{"formula": "ordered Sn0.25Si0.25Ge0.5", "sg": "Pmc21", "case": "substitutional aluminum impurity at the tin site (AlSn) (site 2 of 2), substitution level 1/8", "xc": "LDA", "remark": "doubtful: it includes the strain energy of another functional's geometry", "substitution energy [eV]": -0.09}
{"formula": "AsCaHZn (11-20)", "sg": "R-3m", "case": "8.2 Å thick film", "xc": "PBEsol", "computed E_g [eV]": 1.17}
{"formula": "LiNaTe2Zn (11-20)", "sg": "P3m1", "case": "13.3 Å thick film", "xc": "LDA", "remark": "doubtful: it includes the strain energy of another functional's geometry", "surface formation energy [J/m^2]": 0.34}
{"formula": "Ga6Sr", "sg": "P4/mmm", "case": "neutral gallium vacancy (VGa) (5-fold site), gallium-rich, 28 atoms/cell", "xc": "PBEsol", "energy of formation [eV]": 1.00}
{"formula": "CaNi2", "sg": "P63/mmc", "xc": "HSE06", "remark": "doubtful: the average over energy may be far from the value at the Fermi level itself, and can even change the other way", "density of states N(E) averaged over approximately E_F ± 0.4 eV [states/eV per atom]": 0.356}
{"formula": "Co7Si2Y3", "sg": "C2/m", "xc": "PBEsol", "remark": "doubtful: it relaxed to a cell whose proportions differ from the given one's by over 8%", "density of states N(E) averaged over approximately E_F ± 0.4 eV [states/eV per atom]": 0.996, "spin polarization near the Fermi level [%]": -21.82, "largest on-site spin moment [μB]": 1.142}
{"formula": "FGaSe", "sg": "Pnnm", "case": "two-dimensional crystal, 1L", "xc": "MS-B86bl", "EA [eV]": 4.20}
{"formula": "Bi2O6Pb", "sg": "P-31m", "xc": "HSE06", "average volume per atom [Å3/atom]": 16.1}
{"formula": "Si4TiV", "sg": "C2/m", "xc": "SevenNet-l3i5 (machine-learned potential)", "incompressibility [GPa]": 139}
{"formula": "TiCu2Al4", "sg": "R3m", "case": "(11-20) surface, 5.6 Å film", "xc": "PBEsol", "surface formation energy [J/m^2]": 1.35}
{"formula": "As5Ga6P (100)", "sg": "C2", "case": "11.9 Å thick film", "xc": "PET-OMat-S (machine-learned potential)", "surface formation energy [J/m^2]": 0.55}
{"formula": "ordered In0.8Ga0.2P (100)", "sg": "I-4m2", "case": "6.1 Å thick film", "xc": "r2SCAN", "EA [eV]": 4.64}
{"formula": "BaCaPb", "sg": "P4/nmm", "case": "(101) surface, 8.9 Å film", "xc": "MACE-MPA-0+D3(BJ) (machine-learned potential)", "surface formation energy [J/m^2]": 0.78}
{"formula": "Bi2Pd (110)", "sg": "Fm-3m", "case": "7.2 Å thick film", "xc": "LDA", "work function [eV]": 4.33}
{"formula": "HfWS4", "sg": "P21", "case": "(100) surface, 11.3 Å film", "xc": "PBEsol", "remark": "doubtful: the gap is so narrow that the bands may be crossed or inverted", "computed E_g [eV]": 0.04}
{"formula": "β-AuTi3", "case": "substitutional tungsten impurity at the gold site (WAu), 25% W-doped", "xc": "WC", "density of states N(E) averaged over approximately E_F ± 0.4 eV [states/eV per atom]": 1.276}
{"formula": "Co4FeNi8 (110)", "sg": "C2/m", "case": "9.5 Å thick film", "xc": "PBEsol", "mean nearest-neighbour (NN) spacing [Å]": 2.389, "film thickness t from the outermost nuclear positions [Å]": 8.951, "min. internuclear distance [Å]": 2.323}
{"formula": "AsSe3Sn", "sg": "R3m", "case": "two-dimensional crystal, 1L", "xc": "N12", "remark": "doubtful: it includes the strain energy of another functional's geometry", "heat of formation [eV atom⁻¹]": -0.18}
{"formula": "Fe4MgSn6", "sg": "I-42m", "xc": "r2SCAN", "computed E_g [eV]": 0.00}
{"formula": "CaNb2Ru3", "sg": "P4/mmm", "case": "W substituting for Nb, 1 in 8", "xc": "OFR2", "remark": "doubtful: it includes the strain energy of another functional's geometry", "substitution energy [eV]": 1.17}
{"formula": "Fe3Si", "sg": "P4/mmm", "case": "neutral Fe-on-Si antisite, 32-atom cell, Fe-rich", "xc": "PET-OMat-S (machine-learned potential)", "energy of formation [eV]": 0.08}
{"formula": "SnGe5", "sg": "P63mc", "case": "As substituting for Ge (site 4 of 5), 1 in 40", "xc": "r2SCAN", "a-axis length [Å]": 4.124, "c lattice constant [Å]": 20.33, "average of the 4 shortest interatomic distances from the doping site [Å]": 2.554, "change in average atomic volume [%]": 0.318}
{"formula": "Pb3SSe2", "sg": "P21/m", "case": "(010) surface, 8.5 Å film", "xc": "r2SCAN+rVV10", "remark": "doubtful: it includes the strain energy of another functional's geometry", "surface formation energy [J/m^2]": 0.47}
{"formula": "Mo5V4 (100)", "sg": "I4/mmm", "case": "9.1 Å thick film", "xc": "SCAN+rVV10", "work function [eV]": 3.93}